{"formula": "hexagonal Ni₃Sn", "case": "Pb-on-Sn substitution, 1 out of 6", "xc": "DFT (PBE)", "density of states within about 0.4 eV of the Fermi level [states/eV per atom]": 0.776}
{"formula": "PdNiBi₂", "sg": "P3̄m1, No. 164", "xc": "DFT (PBEsol)", "lowest optical phonon at the zone centre (negative if imaginary) [cm⁻¹]": 97.39}
{"formula": "SnGeO₄", "sg": "P2₁/c, No. 14", "xc": "rigid-ion Morse (force field)", "bulk modulus [GPa]": 255}
{"formula": "MgSc₂V₂Cd", "sg": "Cmmm, No. 65", "xc": "PET-OMat-S (machine-learned potential)", "shear modulus (Hill average) [GPa]": 37.24, "Young's modulus (Hill average) [GPa]": 91.35, "Poisson's ratio (Hill average)": 0.227, "longitudinal speed of sound in a polycrystal [km/s]": 4.787, "transverse speed of sound in a polycrystal [km/s]": 2.846, "elastic Debye temperature [K]": 346.9}
{"formula": "PbFCl-type BaFCl(100)", "case": "10.9 Å thin film", "xc": "DFT (PBEsol)", "ionization energy [eV]": 6.1}
{"formula": "Mn4CoNi3Al4Si4", "sg": "P-43m", "xc": "DFT (PBE)", "formation energy [eV per atom]": -0.4}
{"formula": "NbW₂(100)", "sg": "I4/mmm, No. 139", "case": "6.4 Å thin film", "xc": "DFT (PBEsol)", "remark": "doubtful: it includes the strain energy of another functional's geometry", "surface energy [J/m²]": 3.8}
{"formula": "wurtzite indium phosphide(101̄0)", "case": "14.2 Å thin film", "xc": "DFT-LDA", "mean distance to the nearest neighbour [Å]": 2.493, "distance between the film's outermost nuclei [Å]": 12.38, "shortest distance between two atoms [Å]": 2.425}
{"formula": "Ge7Si", "sg": "R3m", "case": "neutral H interstitial, 32-atom cell, Si-rich", "xc": "DFT (PBE)", "remark": "doubtful", "formation energy [eV]": 1.2}
{"formula": "ZrTiN₂", "sg": "P6̄m2, No. 187", "case": "neutral vacant Ti site, 36-atom supercell, referenced to the pure elements", "xc": "DFT (PBEsol)", "formation energy [eV]": 5.1}
{"formula": "pyrargyrite (silver thioantimonite)", "sg": "R3c, No. 161", "case": "neutral vacant Sb site, 28-atom supercell, referenced to the pure elements", "xc": "DFT (PBE)", "formation energy [eV]": 2.9}
{"formula": "SnSiGe2", "sg": "P-4m2", "xc": "DFT (PBEsol)", "lattice constant a [Å]": 4.113, "lattice constant c [Å]": 5.841}